Simulation summary

We ran DFT (r2SCAN) on an Ge atom inserted into amorphous Cu$_{50}$Ta$_{50}$ (relaxed from the largest voids, mean over sites) (remark: this method missed its lab check; a learned potential made the glass; single hops understate the barrier to diffusion) and found that its barrier of the easiest single hop is 0.88 eV. When an extra La atom in amorphous W50Si20N30 (relaxed from the largest voids, mean over sites) is calculated with RPBE on r²SCAN geometries (remark: the same calculation in r2SCAN missed its lab check; a learned potential made the glass; other atoms move most in some hops; some hops end in hardly any well; single hops understate the barrier to diffusion), the barrier of the easiest single hop is 2.87 eV and the solution energy at the easiest hop's saddle (against bulk La) is 1.46 eV. When an Pd atom inserted into amorphous ZrB$_{2}$ (relaxed from the largest voids, mean over sites) is calculated with DFT (r2SCAN) (remark: this method missed its lab check; a learned potential made the glass; single hops understate the barrier to diffusion), the barrier of the easiest single hop is 2.09 eV and the solution energy at the easiest hop's saddle (against bulk Pd) is 1.70 eV. When an La atom inserted into amorphous Ni$_{50}$Zr$_{50}$ (relaxed from the largest voids, mean over sites) is calculated with PBEsol on r²SCAN geometries (remark: the same calculation in r2SCAN missed its lab check; a learned potential made the glass; some hops end in hardly any well; other atoms move most in some hops; single hops understate the barrier to diffusion), the barrier of the easiest single hop is 1.45 eV. When an Au atom inserted into amorphous W$_{39}$Si$_{23}$N$_{38}$ (relaxed from the largest voids, mean over sites) is calculated with PBEsol on r²SCAN geometries (remark: the same calculation in r2SCAN missed its lab check; a learned potential made the glass; the glass settled further at some sites; single hops understate the barrier to diffusion), the barrier of the easiest single hop is 2.29 eV and the solution energy at the easiest hop's saddle (against bulk Au) is 2.58 eV. When an extra La atom in amorphous W64B20N16 (relaxed from the largest voids, mean over sites) is calculated with DFT (r2SCAN) (remark: this method missed its lab check; a learned potential made the glass; some hops don't start from their lowest state; single hops understate the barrier to diffusion), the barrier of the easiest single hop is 2.14 eV and the solution energy at the easiest hop's saddle (against bulk La) is 3.29 eV. When an In atom inserted into amorphous Pd$_{80}$Si$_{20}$ (relaxed from the largest voids, mean over sites) is calculated with DFT (r2SCAN) (remark: this method missed its lab check; a learned potential made the glass; single hops understate the barrier to diffusion), the barrier of the easiest single hop is 0.93 eV. We ran DFT (r2SCAN) on an Nb atom inserted into amorphous W$_{50}$Si$_{20}$N$_{30}$ (relaxed from the largest voids, mean over sites) (remark: this method missed its lab check; a learned potential made the glass; single hops understate the barrier to diffusion) and found that its barrier of the easiest single hop is 2.08 eV. We ran PBEsol on r²SCAN geometries on an V atom inserted into amorphous Ir$_{45}$Ta$_{55}$ (relaxed from the largest voids, mean over sites) (remark: the same calculation in r2SCAN missed its lab check; a learned potential made the glass; single hops understate the barrier to diffusion) and found that its barrier of the easiest single hop is 1.29 eV. We ran DFT (r2SCAN) on an Sb atom inserted into amorphous TiB$_{2}$ (relaxed from the largest voids, mean over sites) (remark: this method missed its lab check; a learned potential made the glass; the glass settled further at some sites; other atoms move most in some hops; single hops understate the barrier to diffusion) and found that its barrier of the easiest single hop is 3.41 eV. When an extra Ti atom in amorphous TiB2 (relaxed from the largest voids, mean over sites) is calculated with DFT (r2SCAN) (remark: this method missed its lab check; a learned potential made the glass; the glass settled further at some sites; single hops understate the barrier to diffusion), the barrier of the easiest single hop is 2.92 eV and the solution energy at the easiest hop's saddle (against bulk Ti) is 1.35 eV. When an Hf atom inserted into amorphous Ta$_{4}$N$_{5}$ (relaxed from the largest voids, mean over sites) is calculated with RPBE on r²SCAN geometries (remark: the same calculation in r2SCAN missed its lab check; a learned potential made the glass; some hops don't start from their lowest state; some hops end in hardly any well; single hops understate the barrier to diffusion), the barrier of the easiest single hop is 1.70 eV. When an extra La atom in amorphous Ta50C25N25 (relaxed from the largest voids, mean over sites) is calculated with PBEsol on r²SCAN geometries (remark: the same calculation in r2SCAN missed its lab check; a learned potential made the glass; other atoms move most in some hops; single hops understate the barrier to diffusion), the barrier of the easiest single hop is 2.71 eV and the solution energy at the easiest hop's saddle (against bulk La) is 3.11 eV. When an W atom inserted into amorphous Cu$_{50}$Zr$_{50}$ (relaxed from the largest voids, mean over sites) is calculated with DFT (r2SCAN) (remark: this method missed its lab check; a learned potential made the glass; other atoms move most in some hops; single hops understate the barrier to diffusion), the barrier of the easiest single hop is 0.91 eV. We ran DFT (r2SCAN) on an Li atom inserted into amorphous Ni$_{50}$Zr$_{50}$ (relaxed from the largest voids, mean over sites) (remark: this method missed its lab check; a learned potential made the glass; some hops end in hardly any well; single hops understate the barrier to diffusion) and found that its barrier of the easiest single hop is 0.78 eV. We ran PBEsol on r²SCAN geometries on an Re atom inserted into amorphous Ni$_{60}$Nb$_{40}$ (relaxed from the largest voids, mean over sites) (remark: the same calculation in r2SCAN missed its lab check; a learned potential made the glass; single hops understate the barrier to diffusion) and found that its barrier of the easiest single hop is 1.67 eV. We ran PBEsol on r²SCAN geometries on an In atom inserted into amorphous Cu$_{50}$Ta$_{50}$ (relaxed from the largest voids, mean over sites) (remark: the same calculation in r2SCAN missed its lab check; a learned potential made the glass; single hops understate the barrier to diffusion) and found that its barrier of the easiest single hop is 1.09 eV. We ran PBEsol on r²SCAN geometries on an P atom inserted into amorphous TiB$_{2}$ (relaxed from the largest voids, mean over sites) (remark: the same calculation in r2SCAN missed its lab check; a learned potential made the glass; the glass settled further at some sites; single hops understate the barrier to diffusion) and found that its barrier of the easiest single hop is 1.70 eV. We ran PBEsol on r²SCAN geometries on an Re atom inserted into amorphous TiSi (relaxed from the largest voids, mean over sites) (remark: the same calculation in r2SCAN missed its lab check; a learned potential made the glass; single hops understate the barrier to diffusion) and found that its barrier of the easiest single hop is 1.43 eV and its solution energy at the easiest hop's saddle (against bulk Re) is 1.53 eV. When an extra Ga atom in amorphous Ti35Al15N50 (relaxed from the largest voids, mean over sites) is calculated with DFT (r2SCAN) (remark: this method missed its lab check; a learned potential made the glass; single hops understate the barrier to diffusion), the barrier of the easiest single hop is 1.22 eV and the solution energy at the easiest hop's saddle (against bulk Ga) is 2.78 eV.